{"compound": "amorphous InGaZnO4 with 6.9 OH/nm²", "system": "reaction MoF6 → MoF5* + F* (with one of the surface's O pulled off it and onto the Mo), A = 1.16 nm² per cell", "method": "r²SCAN+rVV10", "remark": "not checked against measurements; one patch of a glass that a learned potential made; other bonds change too; the slab has a lower form", "ΔE, separated reactants → adsorbed products [eV]": -2.28}
{"compound": "Si0.5Ge0.5(100), with OH on each dimer's Si and H on its Ge, on alternate sides of the row", "system": "reaction MoOCl4 → MoOCl3* + Cl* (opening one of the surface's Si-Ge bonds), 1.22 nm² cell", "method": "optB88-vdW//r²SCAN+rVV10", "remark": "not checked against measurements; one random arrangement of the alloy", "ΔE, separated reactants → adsorbed products [eV]": -1.62}
{"compound": "aminated monoclinic HfO2(001), with 3.8 bridging NH2 and 3.8 bridging OH per nm²", "system": "reaction O-H* + MoF6 → O-MoF5* + HF, 1.06 nm² cell", "method": "r²SCAN+rVV10", "remark": "not checked against measurements; the slab has a lower form", "ΔE, separated reactants → adsorbed products [eV]": -0.96, "ΔE_rxn (separated reactants → separated products) [eV]": -0.18, "desorption energy of the gaseous by-product [eV]": 0.78}
{"compound": "W(110) (clean surface)", "system": "reaction [C4H9S]* + MoO2Cl2 → Cl* + [C4H9S]MoO2Cl at a full inhibitor layer of butanethiol (bound by BuSH → C4H9S* + ½ H2; 6.1 per nm²), less one molecule per cell,, A = 1.48 nm² per cell", "method": "rev-vdW-DF2//r²SCAN+rVV10", "remark": "not checked against measurements; the reference layer relaxed to a lower form", "ΔE_rxn (separated reactants → separated products) [eV]": 0.85}
{"compound": "Ge(100)-(2×1) with two H per dimer, one on each dimer atom", "system": "reaction MoO2Cl2 → MoO2Cl* + Cl*, A = 1.28 nm² per cell", "method": "optB88-vdW//r²SCAN+rVV10", "remark": "not checked against measurements", "reaction energy before product desorption, relative to the separated reactants, with the surface annealed [eV]": -0.07}
{"compound": "Mo(110) (clean surface)", "system": "reaction MoF6 → MoF4* + F* + F* at a full inhibitor layer of butanethiol (bound by BuSH → C4H9S* + ½ H2; 5.9 per nm²), A = 1.54 nm² per cell", "method": "r²SCAN+rVV10", "remark": "not checked against measurements; the inhibitors move aside, over an unknown barrier", "ΔE, separated reactants → adsorbed products [eV]": -1.82}
{"compound": "clean TiN(100)", "system": "reaction Ru(tmm)(CO)3 → Ru(tmm)(CO)2* + CO* (Ru(tmm)(CO)3 = tricarbonyl(trimethylenemethane)ruthenium) at a full inhibitor layer of butanoic acid (bound by nPrCOOH → C4H7O2* + ½ H2; 5.6 per nm²), less one molecule per cell,, A = 1.78 nm² per cell", "method": "optB88-vdW//r²SCAN+rVV10", "remark": "not checked against measurements; its electronic state is in doubt", "ΔE, separated reactants → adsorbed products [eV]": 0.42}
{"compound": "Cu(111) (clean surface)", "system": "reaction Ru(tmm)(CO)3 → Ru(CO)3* + tmm* (Ru(tmm)(CO)3 = tricarbonyl(trimethylenemethane)ruthenium) at a full inhibitor layer of p-toluidine (bound by toluidine → C7H8N* + ½ H2; 4.0 per nm²), less one molecule per cell,, A = 1.48 nm² per cell", "method": "optB88-vdW//r²SCAN+rVV10", "remark": "not checked against measurements; the inhibitors move aside, over an unknown barrier", "ΔE, separated reactants → adsorbed products [eV]": 0.04}
{"compound": "amorphous SiO2 with 4.1 OH/nm²", "system": "reaction O-H* + Ru(tmm)(CO)3 → O-Ru(CO)3(tmm·H)* (Ru(tmm)(CO)3 = tricarbonyl(trimethylenemethane)ruthenium) at a full inhibitor layer of (dimethylamino)dimethyl(3,3,3-trifluoropropyl)silane (bound by SiMe2(C2H4CF3)(NMe2) + H* → SiC5H10F3* + C2H7N; 2.1 per nm²), A = 1.45 nm² per cell", "method": "rev-vdW-DF2//r²SCAN+rVV10", "remark": "not checked against measurements; one patch of a glass that a learned potential made; the slab has a lower form", "ΔE, separated reactants → adsorbed products [eV]": 0.29}
{"compound": "amorphous Al2O3 with 7.2 OH per nm²", "system": "reaction [C6H6N]* + GaCl3 → Cl* + [C6H6N]GaCl2 at a full inhibitor layer of aniline (bound by aniline + OH* → C6H6N* + H2O; 4.5 per nm²), less one molecule per cell,, 1.11 nm² cell", "method": "HSE06-D3(BJ)//r²SCAN+rVV10", "remark": "not checked against measurements; one patch of a glass that a learned potential made; the slab has a lower form", "ΔE_rxn (separated reactants → separated products) [eV]": 0.32}
{"compound": "wurtzite CoO(0001) with 5.7 bridging OH per nm² (a model of cobalt's native oxide)", "system": "reaction [C4H9O3P]H* + MoO2Cl2 → [C4H9O3P]MoOCl2(OH)* at a full inhibitor layer of butylphosphonic acid (bound by BuPO3H2 → PC4H10O3* + H*; 2.8 per nm²), 1.40 nm² cell", "method": "HSE06-D3(BJ)//r²SCAN+rVV10", "remark": "not checked against measurements; a chelated product may be lower; its electronic state is in doubt", "ΔE, separated reactants → adsorbed products [eV]": -0.51}
{"compound": "Mo(C6H6)2-dosed a-Ta2O5, 4.7 OH/nm², i.e. O-H* + Mo(C6H6)2 → O-Mo(C6H6)(C6H6·H)*", "system": "reaction Mo(C6H6)(C6H6·H)* + H2 → Mo(C6H6·H)(H2)* + C6H6 (with the co-reactant's H-H bond parted), A = 1.27 nm² per cell", "method": "r²SCAN+rVV10", "remark": "not checked against measurements; one patch of a glass that a learned potential made; the slab has a lower form", "ΔE_rxn (separated reactants → separated products) [eV]": 1.09}
{"compound": "disordered RuO2 layer on Ru(0001), with 3.8 OH per nm² (a model of ruthenium's native oxide)", "system": "reaction C2H3O2* → CH3* + CO2 at a full inhibitor layer of acetic acid (bound by AcOH + OH* → C2H3O2* + H2O; 3.8 per nm²), 1.57 nm² cell", "method": "rev-vdW-DF2//r²SCAN+rVV10", "remark": "r2SCAN+rVV10 missed its lab check on layers' densities and losses; its electronic state is in doubt; one patch of a glass that a learned potential made", "reaction energy to the adsorbed products [eV]": 1.19, "reaction energy with products at infinite separation [eV]": 1.71, "desorption energy of the gaseous by-product [eV]": 0.52}
{"compound": "product state of O-H* + Ru(C6H6)(chd) → O-Ru(C6H6)(chd·H)* on a-TiO2 at 4.1 OH nm⁻²", "system": "reaction Ru(C6H6)(chd·H)* + H2 → RuH(C6H6)* + chd·H2, A = 1.46 nm² per cell", "method": "HSE06-D3(BJ)//r²SCAN+rVV10", "remark": "not checked against measurements; one patch of a glass that a learned potential made", "ΔE, separated reactants → adsorbed products [eV]": 0.23, "ΔE_rxn (separated reactants → separated products) [eV]": 0.93, "desorption energy of the gaseous by-product [eV]": 0.70}
{"compound": "amorphous WO3 with 4.1 OH per nm² (a model of tungsten's native oxide), carrying the product of MoF6 → MoF5* + F*", "system": "reaction MoF5* + H2 → MoHF4* + HF, 1.46 nm² cell", "method": "ωB97M-V//r²SCAN+rVV10", "remark": "not checked against measurements; one patch of a glass that a learned potential made; the precursor's own reaction is doubtful", "ΔE_rxn (separated reactants → separated products) [eV]": 0.75, "overall energy change from isolated reactants to isolated products (with annealing of the surface) [eV]": 0.38}
{"compound": "clean NiAl(110)", "system": "reaction BuSH → SH* + C4H9* (BuSH = butanethiol), A = 0.92 nm² per cell", "method": "r²SCAN+rVV10", "remark": "not checked against measurements", "reaction energy before product desorption, relative to the separated reactants, with the surface annealed [eV]": -1.29}
{"compound": "Si(100)-(2×1), with one H on each dimer atom, carrying the product of Ru(PhEt)(Et-chd) → Ru(PhEt)* + Et-chd", "system": "reaction RuH(PhEt)* + H2 → RuH2(PhEt·H)*, 1.18 nm² cell", "method": "rev-vdW-DF2//r²SCAN+rVV10", "remark": "not checked against measurements; the path runs on past a lower product; the precursor's own reaction is doubtful", "ΔE, separated reactants → adsorbed products [eV]": 1.09}
{"compound": "bare Ru(10-10)", "system": "reaction MoO2Cl2 → MoO2Cl* + Cl* at a full inhibitor layer of (dimethylamino)trimethylsilane (bound by SiMe3(NMe2) → SiC5H14N* + ½ H2; 2.2 per nm²), less one molecule per cell,, 0.92 nm² cell", "method": "r²SCAN+rVV10", "remark": "not checked against measurements; its electronic state is in doubt; r2SCAN+rVV10's magnetism here may be an artefact", "ΔE, separated reactants → adsorbed products [eV]": -4.57}
{"compound": "uncovered cubic TaN(100) in a distorted form", "system": "reaction Hf(NMe2)4 → Hf(NMe2)3* + NMe2* (Hf(NMe2)4 = tetrakis(dimethylamido)hafnium), A = 1.54 nm² per cell", "method": "RPBE//r²SCAN+rVV10", "remark": "not checked against measurements; a structure isn't fully relaxed; its electronic state is in doubt; the ideal slab's distortion is peculiar to this cell", "ΔE, separated reactants → adsorbed products [eV]": -0.67}
{"compound": "β-Si3N4(0001) slab with coverages of 6.0 nm⁻² for Si-H and 6.0 nm⁻² for NH", "system": "reaction N-H* + Ru(dmbd)(CO)3 → N-Ru(CO)3(dmbd·H)* (Ru(dmbd)(CO)3 = tricarbonyl(2,3-dimethylbutadiene)ruthenium), A = 1.50 nm² per cell", "method": "ωB97M-V//r²SCAN+rVV10", "remark": "not checked against measurements", "reaction energy before product desorption, relative to the separated reactants, with the surface annealed [eV]": 0.38}
{"compound": "Co(0001) (clean surface)", "system": "reaction C4H7O* + H2 → butanal + H* at a full inhibitor layer of butanal (bound by butanal → C4H7O* + ½ H2; 6.1 per nm²), A = 1.47 nm² per cell", "method": "rev-vdW-DF2//r²SCAN+rVV10", "remark": "r2SCAN+rVV10 missed its lab check on layers' densities and losses; the reference surface relaxed to a lower form; the surface rearranged as it relaxed", "ΔE_rxn (separated reactants → separated products) [eV]": 0.03, "overall energy change from isolated reactants to isolated products (with annealing of the surface) [eV]": -0.01}
{"compound": "ZnO(0001) (wurtzite, hydroxylated, bridging OH 5.6/nm²)", "system": "reaction Mo(CO)6 → MoC6O6* (in which the surface's O-H bond parts), A = 1.08 nm² per cell", "method": "HSE06-D3(BJ)//r²SCAN+rVV10", "remark": "not checked against measurements; the polar slab has an unscreened field", "reaction energy before product desorption, relative to the separated reactants, with the surface annealed [eV]": -1.64}
{"compound": "a-MoO3 with 4.1 OH/nm² (Mo native oxide model)", "system": "reaction O-H* + Ru(tmm)(CO)3 → O-Ru(CO)3(tmm·H)* (Ru(tmm)(CO)3 = tricarbonyl(trimethylenemethane)ruthenium) at a full inhibitor layer of ethanol (bound by EtOH + OH* → C2H5O* + H2O; 3.4 per nm²), less one molecule per cell,, A = 1.46 nm² per cell", "method": "optB88-vdW//r²SCAN+rVV10", "remark": "not checked against measurements; one patch of a glass that a learned potential made", "ΔE, separated reactants → adsorbed products [eV]": -1.45}
{"compound": "Pt(111) (clean surface)", "system": "reaction Ru(EtCp)(dmpd) → Ru(EtCp)* + dmpd* (Ru(EtCp)(dmpd) = (2,4-dimethylpentadienyl)(ethylcyclopentadienyl)ruthenium), A = 1.07 nm² per cell", "method": "r²SCAN+rVV10", "remark": "not checked against measurements; its electronic state is in doubt", "ΔE, separated reactants → adsorbed products [eV]": -3.48}